DFT results

C2ScV (P63/mmc) | r²SCAN | volume: 10.6 Å³/atom
O15Sn4SrTa4 (P-3m1) | r²SCAN | volume: 15.3 Å³/atom
H2Na7O12P3 (Pmn21) | GGA-PBEsol | net magnetic moment μ: 0.00 μB/atom
LiCuSb (R-3m) | r²SCAN | intermediate-to-maximum principal plasma frequency ratio: 1
thorium monochloride (P4/nmm) | r²SCAN | volume: 28.6 Å³/atom
Zr3AsSe3 (P63/m) | r²SCAN | volume: 25.9 Å³/atom
WS2 (P31m) | HSE | computed energy gap: 1.10 eV; vs measured: WS2 (P63/mmc): band gap = 1.35 eV (indirect, bulk)
B2CRu2Y (I4/mmm) | r²SCAN | volume: 12.3 Å³/atom
CuITe (P21/c) | r²SCAN+rVV10 | m_h* along the heaviest direction: 3.71 m₀ | splitting between the top two valence bands at the VBM: 0.45 eV | smallest splitting between the lowest and next conduction bands near the conduction band minimum: 0.25 eV | smallest energy separation to the next band among states near the valence band maximum: 0.04 eV | mean effective mass m* of the heavier charge carrier: 1.32 m₀
Li2SO4·H2O (P1) | r²SCAN | incompressibility: 41 GPa; vs measured: Li2SO4(H2O) (P21): bulk modulus = 31.3 GPa (single crystal, 298 K, Reuss value from measured single-crystal elastic constants)
K4Po3 (R-3m) | r²SCAN+rVV10 | total (electronic + ionic) dielectric constant: 8.1
wurtzite magnesium telluride | r²SCAN+rVV10 | E_form: -1.03 eV/atom; vs measured: formation enthalpy = -208 kJ/mol, or -1.08 eV/atom (wurtzite (B4), 298 K)
CaH6RbRh (F-43m) | r²SCAN | mass per unit volume: 3.13 g/cm^3 | formation energy ΔE_cp relative to the most competing phases: 196 meV per atom | cohesion energy: 2.80 eV/atom
CCd2Cl5N (Cm) | HSE | computed energy gap: 3.68 eV
Sb2Tc (Pnnm) | r²SCAN | E_form: -0.06 eV/atom
ThAl2C2 (P63/mmc) | r²SCAN | minimum ħω_p over polarizations: 2.62 eV | flat-surface solar absorptance: 58 % | LSPR quality factor −ε′/ε″ (λ = 633 nm): 0.00 | power reflection coefficient at 633 nm: 48 % | visible light transmittance of a film 10 nm thick: 42 %
AlHgLaSe4 (Ama2) | HSE | computed min. direct gap: 2.60 eV | computed band gap including spin-orbit coupling: 2.16 eV
O4Rb4Th (C2/m) | r²SCAN | mass per unit volume: 5.12 g/cm^3 | formation energy ΔE_cp relative to the most competing phases: 15 meV per atom | cohesion energy: 4.42 eV/atom
LaPbSbTe4 (P2/m) | r²SCAN | mass per unit volume: 6.34 g/cm^3 | formation energy ΔE_cp relative to the most competing phases: 113 meV per atom | cohesion energy: 3.38 eV/atom
LaO4ScSr (Cmcm) | r²SCAN | optical dielectric constant: 4.51 | lowest zone-center optical phonon frequency: -187 1/cm | maximum phonon frequency ω_max at Γ (with NAC): 734 1/cm
antimony sulfide iodide (Pnma) | a calculation of effective masses (r²SCAN on HSE06+D3's structure, without spin-orbit coupling) | direction-averaged hole mass: 0.79 m₀ | electron density-of-states effective mass: 1.20 m₀ | lightest principal electron mass: 0.22 m₀ | electron effective mass in the heaviest direction: 1.80 m₀ | vertical energy gap from the conduction band edge to the next band up: 0.08 eV | valence-band DOS effective mass: 2.86 m₀
CuPd2Sb (Fm-3m) | r²SCAN | net magnetic moment μ: 0.00 μB/atom
TaMoTc2 (Fm-3m) | r²SCAN | net magnetic moment μ: 0.00 μB/atom
AsO3Sb (P21) | derived from perturbation theory for the dielectric response (r²SCAN) | in-plane optical anisotropy Δn: 0.084
InLu3O6 (Ia-3) | r²SCAN | net magnetic moment μ: 0.00 μB/atom
niobium(V) oxynitride (I41md) | r²SCAN+rVV10 | lowest zone-center optical phonon frequency: 92 1/cm | maximum phonon frequency ω_max at Γ (with NAC): 856 1/cm | mean infrared-active phonon frequency: 145 1/cm
titanite-type AlCaO5Ta | r²SCAN | computed energy gap: 4.49 eV
YZn12 (I4/mmm) | PBE, from the Fermi surface | direction-averaged plasma frequency: 5.62 eV
InSe4Ta2 (Imm2) | r²SCAN with spin-orbit coupling | mean spin-splitting energy ⟨ΔE⟩ at E_F (r²SCAN): 159 meV
SbTa (I41md), spin-paired calculation | r²SCAN | volume: 21.1 Å³/atom
La2N6SrTa2 (I4/mmm) | r²SCAN | E_form: -1.53 eV/atom
SrAgI (P-3m1) | r²SCAN+rVV10, from the optical spectrum | Drude plasma frequency: 2.60 eV